According to DFT (r2SCAN), AgIn (space group P3m1, #156) (uniaxial strain ε = +0.8% along [0001]) has an average transverse strain of -0.305 %.
According to rev-vdW-DF2, Ge2Sc2Te5 (space group P-3m1, #164) (uniaxial strain ε = -0.75% along [0001]) has an average transverse strain of 0.148 %.
At the DFT-PBE level, Li2MgO8P2Pb (space group P-3, #147) (uniaxial strain ε = -1.6% along [11-20]) shows an average transverse strain of 0.471 %.
According to DFT-PBEsol, MnFe2Ni9 (space group P-3m1) (+0.75% uniaxial strain along [1-100]) has an average transverse strain of -0.203 %.
According to DFT (r2SCAN), AlZr (space group P4/mmm, #123) (uniaxial strain ε = +1.6% along [001]) has an average transverse strain of -0.527 %.
According to DFT-PBEsol, Cs2RbI3 (space group I4/mmm) (-1.5% uniaxial strain along [001]) has an average transverse strain of 0.144 %.
At the DFT-PBEsol level, LaYAl2O6 (space group P4/mmm) (+1.6% uniaxial strain along [001]) shows an average transverse strain of -0.385 %.
At the DFT-PBE level, InAlN2 (space group P3m1) (+3% uniaxial strain along [0001]) shows an average transverse strain of -0.647 %.
According to DFT-PBE, Y10Ge3Si3 (space group P-62m) (-1.5% uniaxial strain along [0001]) has an average transverse strain of 0.237 %.
According to DFT-PBEsol, AlIn2O6Sc (space group R3, #146) (uniaxial strain ε = +2% along [1-100]) has an average transverse strain of -0.643 %.
At the DFT-PBEsol level, palmierite-type O8Sr3V2 (uniaxial strain ε = -1.2% along [0001]) shows an average transverse strain of 0.495 %.
At the DFT-PBE level, BInN2 (space group P-4m2, #115) (uniaxial strain ε = +1% along [110]) shows an average transverse strain of -0.304 %.
According to DFT-PBE, rhombohedral BaTiO3 (space group R3m) (-1% uniaxial strain along [0001]) has an average transverse strain of 0.091 %.
At the DFT-PBE level, AgIn2 (space group R3m, #160) (uniaxial strain ε = -1.5% along [11-20]) shows an average transverse strain of 0.711 %.
According to DFT-PBEsol, Ag2CuAl (space group P3m1) (+1.6% uniaxial strain along [11-20]) has an average transverse strain of -0.546 %.
According to DFT-PBE, Ge-III (uniaxial strain ε = +2.4% along [110]) has an average transverse strain of -0.601 %.
At the PBE+D3(BJ) level, ordered MgBr1.5I0.5 (space group P3m1, #156) (uniaxial strain ε = +1.5% along [11-20]) shows an average transverse strain of -0.357 %.
According to DFT-PBEsol, CHfN2Zr2 (space group P3m1, #156) (uniaxial strain ε = +1.2% along [0001]) has an average transverse strain of -0.307 %.
At the DFT-PBE level, AlAs2B (space group R3m, #160) (uniaxial strain ε = +2.4% along [1-100]) shows an average transverse strain of -0.421 %.
At the DFT-PBEsol level, BaGaLiP2 (space group I-4m2, #119) (uniaxial strain ε = -2% along [001]) shows an average transverse strain of 0.479 %.
According to DFT-PBE, BaSrHf2O6 (space group P4/mmm) (+1% uniaxial strain along [010]) has an average transverse strain of -0.247 %.
At the DFT-PBEsol level, ordered In0.5Ga0.5Sb (space group P3m1, #156) (uniaxial strain ε = -1.5% along [0001]) shows an average transverse strain of 0.321 %.
According to DFT-PBEsol, KLaHf2O6 (space group I-42m) (+3% uniaxial strain along [001]) has an average transverse strain of -0.852 %.
At the DFT-PBEsol level, TiTaC2 (space group R-3m) (-0.8% uniaxial strain along [1-100]) shows an average transverse strain of 0.187 %.
At the DFT-PBEsol level, Fe2S3 (space group R-3c, #167) (uniaxial strain ε = +1.5% along [0001]) shows an average transverse strain of -0.378 %.
According to DFT (r2SCAN), HfZr3O8 (space group P-4m2) (+1.6% uniaxial strain along [110]) has an average transverse strain of -0.298 %.
According to DFT-PBE, ZnGeN2 (space group P3m1) (+2.4% uniaxial strain along [11-20]) has an average transverse strain of -0.589 %.
According to PBE+D3(BJ), GaSeTeTl (space group P-6m2, #187) (uniaxial strain ε = -0.75% along [1-100]) has an average transverse strain of 0.323 %.
According to DFT-PBE, ordered InP0.2Sb0.8 (space group R3m, #160) (uniaxial strain ε = -2.25% along [0001]) has an average transverse strain of 0.547 %.
According to DFT-PBE, CdZnS2 (space group P3m1) (+2% uniaxial strain along [11-20]) has an average transverse strain of -0.619 %.
According to DFT-PBE, LuNaSSe (space group I41md, #109) (uniaxial strain ε = +1.5% along [110]) has an average transverse strain of -0.434 %.
According to DFT-PBE, Hf3Nb3Al2C4 (space group P-3m1) (-1.5% uniaxial strain along [0001]) has an average transverse strain of 0.348 %.